Simulation summary

compound  space group  case  method  remark  result
gas-phase abstraction Rh(EtCp)(chd) + CH3 → Rh(cyclo[C(CHCH3)CHCHCHCH])(chd) + CH4  -  chd: 1,3-cyclohexadiene  ωB97X-D3(BJ)  -  R_C–H (reacting bond in reactant 1) 1.10 angstrom; C–H Mayer bond order in the first reactant (reacting bond) 0.94; q_Hirshfeld(Rh) in the first reactant 0.33 e; partial charge on the reacting carbon atom of the first reactant (Hirshfeld) -0.07 e
amorphous In-Ga-O with In:Ga = 1:2  -  In atom (bonded to 6 O; to 5 O without the defect; 3.68 Å from the defect) at an O vacancy (charge 0; the missing O was bonded to 1 In and 2 Ga; nearest metals Ga at 1.5 Å, In at 1.9 Å, Ga at 2.4 Å, In at 3.2 Å and Ga at 3.6 Å)  DFT-r2SCAN  not checked against measurements; a learned potential made the glass; with the core hole its sign may differ  In 1s XPS binding energy shift (initial-state approximation) referenced to the mean of all In sites in the defect-free film -0.15 eV; initial-state In 1s core-level shift (CLS) from the same atom's binding energy in the pristine structure -0.08 eV
subsurface interstitial F under the Si/Ti-terminated Ti5Si3(0001) surface  -  the most weakly bound atom of an adsorbed layer of 10.4 F atoms/nm² (5 per cell), with the others left on the surface, most stable site 2.15 to 4.3 Å deep  rev-vdW-DF2  -  ν_min(F) (lowest of 3 modes, fixed host) 263 cm^-1; ν_mid(F) (middle of 3 modes, fixed host) 264 cm^-1; wavenumber ν̃ of the highest of three localised fluorine vibrations in a static lattice 273 cm^-1
H_i near the nitrided SiO2/4H-SiC(11-20) interface  -  2.3 Å from interface 1 in a-SiO2, bonded to 1 N for q = +1 and to 1 Si for q = -1  DFT-HSE06  one site in one model  net spin magnetic moment in charge state 0 1 μB; net atomic charge on the H atom from IAO population analysis, charge state 0 0.00 e; Hirshfeld spin population of the most spin-polarized atom, H, charge state 0 0.71 μB
α-cristobalite SiO2(101) with 4.9 single silanols per nm²  -  reaction O-Mn(C5H5)* + N2H4 → O-Mn(NHNH2)* + CpH (co-reactant's ligand exchange; following O-H* + MnCp2 → O-Mn(C5H5)* + CpH; the grafted Mn is bonded to one O and one OH of the surface), 1.63 nm² cell  RPBE//r2SCAN+rVV10  not checked against measurements; the reference surface isn't in its lowest form  adsorption energy before reaction, E(adsorbed) − E(separated) -0.28 eV; energy of the separated products relative to the separated reactants, at the best site found 0.61 eV
diffusion of the pair of substitutional Si and a vacancy on Ni sites along the coincidence interface of NiAl(110) with Si-terminated 3C-SiC(111)  -  10:14 coincidence cell, rotation angle 10.9°, SiC strained by 1.4% and -0.6%  DFT-r2SCAN  this method missed its lab check; an idealized interface; the defect's lowest form includes an antisite, and might come apart  defect segregation energy with respect to bulk NiAl (negative = bound) -1.14 eV
gaseous Te(SiMe3)Cl  -  name: chloro(trimethylsilyl)tellurium  binary-encounter-Bethe (BEB) theory on Hartree-Fock orbitals with an ωB97M-V threshold  this method missed its lab check  peak electron-impact TICS 20.1 Å²
Al(CH3CH(CH2)CH3)3 adsorbed on Al/Sc-terminated Al3Sc(111) precovered with 6.9 Br per nm²  -  lateral cell area: 2.03 nm²  rev-vdW-DF2  -  net adsorbate charge (Bader partitioning of the electron density) -0.03 e; change in work function due to adsorption 0.04 eV; highest adsorbate normal-mode frequency (harmonic approximation) 3000 cm^-1
MoOCl4(a) → MoOCl3(a) + Cl(a) on the Mo(321) surface with a preadsorbed boron density of 16.2 atoms/nm²  -  lateral cell area: 1.11 nm²  rev-vdW-DF2  this method missed its lab check on clean surfaces' barriers; it may split as it lands; the search may have missed a lower arrangement of the layer  barrier height from the adsorbed reactant to the transition state 0.00 eV
SiH3(NiPr2) on a fluorinated bixbyite In2O3(111) slab with 3.4 F in bridging sites per nm²  -  coverage 0.56 per nm², reacted: its Si on 2 O, rearranged, and in the adsorbate 1 Si-H bond opened and 1 N-H bond formed, and in the surface 1 In-F and 1 In-O bonds opened  r2SCAN+rVV10  not checked against measurements; electrons probably enter the slab's conduction band, so it's sensitive to the cell and method; other products may be lower  reaction energy for chemisorption from the gas, with reaction at the surface (negative = exothermic) -2.23 eV
diffusion of the pair of substitutional Sb and a vacancy on Si sites along the coincidence interface of tetragonal MoSi2(110) with Ti-terminated TiN(111)  -  4:9 coincidence cell, rotation angle 0.1°, TiN strained by 0.9% and 0.6%  DFT-PBEsol  the same calculation in r2SCAN missed its lab check; an idealized interface  migration energy along [-111] 2.55 eV; Ea for in-plane migration perpendicular to [-111] 2.55 eV; lowest-direction migration energy relative to bulk 1.57 eV; migration barrier in the easiest direction minus the bulk's, plus the segregation energy 0.27 eV
interstitial H in amorphous In-Ga-Zn oxide (In:Ga:Zn = 4:1:1)  -  -  DFT-r2SCAN  a learned potential made the glass; not checked against measurements; the RPA puts such levels lower in energy  site-to-site standard deviation of the charge transition level ε(+1/-1) with the -1 state restricted to the hydride 0.17 eV
m-HfO2  -  Lu–Ta complex (Lu_Hf–Ta_Hf), charge 0, atom: Lu with 7 O at 2.14 to 2.31 Å, part of the defect  DFT-r2SCAN  -  ground-state Bader charge of Lu 2.21 e
amorphous In-Zn-O with In:Zn = 1:1  -  O atom (bonded to 3 In and 1 Zn at 1.98 to 2.48 Å), quenched structure 7, no defects  LAK on r2SCAN geometries  such values missed their lab check; a learned potential made the glass  ¹⁷O quadrupole coupling constant (C_Q) -1.35 MHz
a free-standing (100) film of 6 cation layers cut from polar orthorhombic (Pca21) ZrO2  -  polar axis c, 1×2 cell, bare, doped with 1 Be for Zr and 1 O vacancy per 51 Å² cell, dopants in the middle layers  one-shot HSE06 on r2SCAN+rVV10 orbitals and geometries  not checked against measurements; the doped film is only metastable; the k-mesh can miss a band edge  ionization energy of the surface with the higher vacuum level 8.35 eV; ionization potential (IP) at the face with the lower vacuum level 8.13 eV; E_vac − E_CBM at the surface with the higher vacuum level 3.33 eV; electron affinity relative to the lower of the film's two vacuum levels 3.12 eV; theoretical bandgap energy (counting any surface states) 5.02 eV
H2O2 on hydroxylated β-Ga2O3(010) (5.8 terminal and 5.8 bridging OH per nm²)  -  undissociated, 0.73 molecules/nm²  HSE06-D3//r2SCAN+rVV10  not checked against measurements  electronic adsorption energy ΔE_ads, exothermic negative -0.98 eV
near-interface N_O plus H in an a-Al2O3/a-InGa3Zn2O8 stack  -  at a depth of 0.2 Å in amorphous InGa3Zn2O8 from interface 1  DFT-r2SCAN  one site in one model; includes a wider rearrangement of the stack; an unsure charge correction; the passivant doesn't stay bonded at the defect; not checked against measurements  energy required to remove the H atom to a free neutral atom at fixed defect charge +4 3.98 eV
zincblende GaP  -  Cd–Zn complex (Cd_Ga–Zn_Ga), charge -1, spin 1/2, about Cs symmetry, nucleus: P with 3 Ga at 2.33 to 2.35 Å and 1 Cd at 2.51 Å, 4.07 Å from the atom with the most spin  PBEsol on HSE06 geometries  -  integrated spin magnetization in the atom's Voronoi volume 0.071 electrons
germanium vacancy close to the Ge(001)/SiO2 interface  -  0.8 Å into the Ge from interface 1, at a site bonded to 2 Ge + 2 O  TASK  one site in one model; the defect moves or rebonds away from this site; includes a wider rearrangement of the stack; the carrier is trapped on other atoms nearby; not converged with the cell's size; the same calculation in HSE06 missed its lab check  Et − Ev (-1/-3), Ge 0.40 eV
tetragonal SrTiO3  I4/mcm  Cu on Ti's site, net spin 1 μB at charge +2 and 0 μB at charge +1  DD-r2SCAN  depends on the cell's size; may include a distortion of the host itself  ΔQ (+2/+1) 3.28 amu^½ Å; peak atomic displacement for the +2/+1 charge-state pair 0.25 angstrom
(111)-oriented rock-salt MgO/ZnO superlattice  -  period of 2 + 2 cation planes, relaxed to zero stress  r2SCAN+rVV10  not checked against measurements  ΔE vs. 0.5 rocksalt MgO + 0.5 wurtzite ZnO 75.1 meV per formula unit
the reaction CH3CH2CHCH2* → CH3CHCHCH2* + H* on Rh(100)  -  -  r2SCAN+rVV10//rev-vdW-DF2  the same calculation in rev-vdW-DF2 missed its lab check  barrier height from the adsorbed reactant to the transition state 0.14 eV; transition-state level on the energy profile, with the gas-phase reactant as zero -1.69 eV
Hf(NH3)Cl4(ads) → Hf(NH3)Cl3(ads) + Cl(ads) on HfN(100) with mixed Hf/N termination  -  -  harmonic transition-state theory on rev-vdW-DF2  this method missed its lab check on barriers  decadic logarithm of the forward rate coefficient in s⁻¹ at 200 °C 2.6; decadic logarithm of the forward rate coefficient in s⁻¹ at 300 °C 4.4; decadic logarithm of the forward rate coefficient in s⁻¹ at 400 °C 5.6; 300 °C reverse rate constant per site at unit coverages, log10(k/s⁻¹) 9.9
Σ = 5 (210) symmetric tilt boundary about [001] in fcc copper decorated with substitutional scandium  -  30-site bicrystal, 3.6 Å wide at its narrowest, GBs every 12 Å, one Sc atom per 0.14 nm² of GB, strained along the GB normal at 0 K with lateral lattice constants fixed, ε = 0 at the pristine bicrystal length, positive = tensile  RPBE  -  tensile stress at 0% strain -2.0 GPa; tensile stress at 3% strain 2.8 GPa; tensile stress at 6% strain 6.8 GPa; tensile stress at 9% strain 8.5 GPa
reaction Ir(EtCp)(chd)* → Ir(cyclo[CH2CHCHCHCHCH])(EtCp)* + H* on Ir(100)  -  chd: 1,3-cyclohexadiene  rev-vdW-DF2  this method missed its lab check; an adsorbed state has a lower form, perhaps behind a barrier  barrier height from the adsorbed reactant to the transition state 0.73 eV
bare W(110)  -  band of the W-O stretch of O bonded to C and W (mixed with the symmetric W-C stretch of C bonded to O, Ru and two W; one mode per cell) at the reacting site after the step Ru(dmbd)(CO)3 → Ru(dmbd)(CO)2* + CO* (dmbd = 2,3-dimethylbutadiene), 1.1 nm² cell  rev-vdW-DF2  such values missed their lab check in r2SCAN+rVV10; the product may have lower forms  ω_harm 342 cm^-1
pristine platinum (111) substrate  -  surface Pt atom (bonded to H and 9 Pt; 0.1 Å above the adsorbate-free surface's top heavy atom) beside reacted AsH3 (split into As (on Pt) and 3 × H (on Pt)), adsorbed at an areal density of 0.94/nm²  r2SCAN ΔSCF on r2SCAN+rVV10 geometries  its lab check passed, but had no case like this; other products may be lower  Pt 4f7/2 core-level binding energy (CLBE, Fermi-level reference, aligned to one measured peak) 71.65 eV; Pt 4f7/2 chemical shift referenced to the substrate's own Pt 4f7/2 line 0.59 eV; Pt 4f7/2 initial-state shift vs. the substrate line 0.12 eV; core-hole screening contribution to the Pt 4f7/2 BE shift relative to the substrate signal 0.47 eV
Au self-diffusion along the Σ5 (001) twist grain boundary in fcc Au  -  -  RPBE  the same calculation in r2SCAN missed its lab check; may depend on the cell's width  SIA formation energy of Au 0.45 eV
the gas-phase insertion MoO2Br2 + SiHCl → MoO2(SiHBrCl)Br  -  -  ωB97M-V//ωB97X-D3(BJ)  this method missed its lab check on transition metals' reaction enthalpies; a species has a lower, rearranged form  heat of reaction ΔH at 298 K -157.3 kJ mol⁻¹; Gibbs free energy of reaction at 100 °C and 1 bar -97.5 kJ mol⁻¹; Gibbs free energy of reaction at 200 °C and 1 bar -80.3 kJ mol⁻¹; Gibbs free energy of reaction at 300 °C and 1 bar -63.2 kJ mol⁻¹; Gibbs free energy of reaction at 400 °C and 1 bar -46.1 kJ mol⁻¹
SiH2SiH2 adsorbed on Ni-terminated δ-Ni2Si(100) (axes b < a < c) precovered with 2.9 PF3 per nm²  -  lateral cell area: 1.05 nm²  rev-vdW-DF2  the layer rearranges into a higher form than its reference, and a lower one may exist  net adsorbate charge (Bader partitioning of the electron density) 0.29 e; change in work function due to adsorption -0.16 eV; highest adsorbate normal-mode frequency (harmonic approximation) 2108 cm^-1
otherwise H-terminated 4H-SiC(000-1) with bilayer steps  -  reaction H(g) + CH3* → CH4(g) (abstraction by a radical) at a surface Si atom at a step's edge, H on an adjacent Si, 2.62 nm² surface cell  transition-state theory on rev-vdW-DF2//r2SCAN+rVV10  r2SCAN+rVV10 missed its lab check on barriers  base-10 logarithm of the per-site rate (s⁻¹, per free site) of barrier crossing from the gas at 1 Torr and 1100 °C 3.3; base-10 logarithm of the per-site rate (s⁻¹, per free site) of barrier crossing from the gas at 1 Torr and 1350 °C 3.6; base-10 logarithm of the per-site rate (s⁻¹, per free site) of barrier crossing from the gas at 1 Torr and 1600 °C 3.9
MgO  Fm-3m, cubic  substitutional Nb on the Mg site (Nb_Mg), charge +2, spin 1/2, about D4h symmetry, nucleus: Mg with 6 O at 2.05 to 2.15 Å, 3.04 Å from the atom with the most spin, mean of 4 alike  r2SCAN on HSE06 geometries  -  ²⁵Mg quadrupolar coupling constant CQ -1.67 MHz; integrated spin magnetization in the atom's Voronoi volume 0.003 electrons